Simulation summary

Ba$_{3}$Al$_{4}$O$_{9}$ (No. 2), (0 1 0) surface plane, terminated by Ba over O, from the bulk band edges
functional: DFT (r2SCAN)
valence band maximum below the vacuum level: 4.38 eV

Sr$_{3}$Al$_{2}$N$_{4}$ (No. 52), (0 1 0) surface plane, terminated by half a layer of SrAl over N, from the bulk band edges
functional: DFT (r2SCAN)
valence band maximum below the vacuum level: 1.82 eV

ScAlCO (P63mc), (11-20) surface, ending in ScAlCO over ScAlCO, from the bulk band edges
functional: DFT (r2SCAN)
valence band maximum below the vacuum level: 4.24 eV

AlPO$_{4}$·2H$_{2}$O (No. 14), (1 0 -1) surface plane, terminated by H (out of OH) over O (out of AlPO$_{3}$H), H, O (out of OH), H (out of OH), O, AlPO$_{2}$H (out of AlPO$_{3}$H), OH, O (out of OH) and AlPO$_{3}$H, from the bulk band edges
functional: DFT (r2SCAN)
valence band maximum below the vacuum level: 7.54 eV

sodium trihydrogen selenite (No. 14), (0 1 1) surface plane, terminated by H over Se, O, O and H, from the bulk band edges
functional: hybrid DFT (HSE06)
valence band maximum below the vacuum level: 7.55 eV

MgSi$_{16}$O$_{32}$ (No. 10), (0 0 1) surface plane, terminated by 2 O over Si$_{2}$O, Si$_{2}$O and 2 O, from the bulk band edges
functional: DFT (r2SCAN)
valence band maximum below the vacuum level: 4.37 eV

calcium carbonate (No. 150), (10-12) surface plane, terminated by O over CaCO, from the bulk band edges
functional: DFT (r2SCAN)
valence band maximum below the vacuum level: 6.56 eV

Ba$_{3}$CaPdO$_{6}$ (No. 167), (02-21) surface plane, terminated by O over O and Ba, from the bulk band edges
functional: DFT (r2SCAN)
valence band maximum below the vacuum level: 4.32 eV

CuBe2GaSe4 (I-42m), (110) surface, ending in CuGaSe2 over Be2Se2, from the bulk band edges
functional: DFT (r2SCAN)
valence band maximum below the vacuum level: 5.26 eV

olivine-type NaHoGeO$_{4}$, (1 1 0) surface plane, terminated by 2 O over GeO$_{2}$, from the bulk band edges
functional: hybrid DFT (HSE06)
remark: 4f levels left out
valence band maximum below the vacuum level: 7.69 eV

C$_{4}$H$_{3}$KN$_{2}$O$_{4}$ (No. 15), (1 0 0) surface plane, terminated by 4 N over OH, from the bulk band edges
functional: hybrid DFT (HSE06)
valence band maximum below the vacuum level: 6.98 eV

half-Heusler TaRhSn, (1 0 0) surface plane, terminated by half a layer of Rh over TaSn, from the bulk band edges
functional: DFT (r2SCAN)
valence band maximum below the vacuum level: 4.85 eV

AgPd(SO$_{4}$)$_{2}$ (No. 12), (1 0 1) surface plane, terminated by 4 O over S, from the bulk band edges
functional: hybrid DFT (HSE06)
valence band maximum below the vacuum level: 8.10 eV

Cu2ZrTe2S (C2/m), (40-1) surface, ending in Te over half a plane of Cu and Te, from the bulk band edges
functional: hybrid DFT (HSE06)
valence band maximum below the vacuum level: 4.84 eV

pyrite-type PtP2 (Pa-3), (100) surface, ending in P over Pt, from the bulk band edges
functional: DFT (r2SCAN)
valence band maximum below the vacuum level: 5.79 eV

BaGeS$_{3}$ (No. 14), (1 0 0) surface plane, terminated by S over Ba, from the bulk band edges
functional: hybrid DFT (HSE06)
valence band maximum below the vacuum level: 6.06 eV

SrZn$_{2}$F$_{6}$ (No. 12), (2 0 -1) surface plane, terminated by F over Zn, from the bulk band edges
functional: hybrid DFT (HSE06)
valence band maximum below the vacuum level: 9.49 eV

Mg2Ga2S5 (P-3m1), (0001) surface, ending in S over Ga, from the bulk band edges
functional: hybrid DFT (HSE06)
valence band maximum below the vacuum level: 6.08 eV

double perovskite Sr$_{2}$NdBiO$_{6}$, (0 0 1) surface plane, terminated by 2 O over NdBi, from the bulk band edges
functional: DFT (r2SCAN)
remark: 4f levels left out
valence band maximum below the vacuum level: 5.68 eV

SrZnCr$_{2}$O$_{8}$ (No. 148), (11-212) surface plane, terminated by 2 O (out of SrZnCr$_{2}$O$_{8}$) over SrZnCr$_{2}$O$_{6}$ (out of SrZnCr$_{2}$O$_{8}$) and SrZnCr$_{2}$O$_{8}$, from the bulk band edges
functional: hybrid DFT (HSE06)
valence band maximum below the vacuum level: 9.00 eV

CsNdTe$_{2}$ (No. 166), (10-14) surface plane, terminated by Te over CsNd, from the bulk band edges
functional: r²SCAN+rVV10
remark: 4f levels left out
valence band maximum below the vacuum level: 4.53 eV

iron(II) tetrafluoroborate (No. 12), (1 0 0) surface plane, terminated by half a layer of F over B, half a layer of F and 2 F, from the bulk band edges
functional: r²SCAN+U+rVV10
valence band maximum below the vacuum level: 8.57 eV

cubic strontium zirconate (No. 221), (2 1 0) surface plane, terminated by half a layer of SrO over ZrO$_{2}$, from the bulk band edges
functional: hybrid DFT (HSE06)
valence band maximum below the vacuum level: 5.37 eV

SrP$_{7}$ (No. 14), (0 0 1) surface plane, terminated by P over P, P, P, P and P, from the bulk band edges
functional: DFT (r2SCAN)
valence band maximum below the vacuum level: 5.48 eV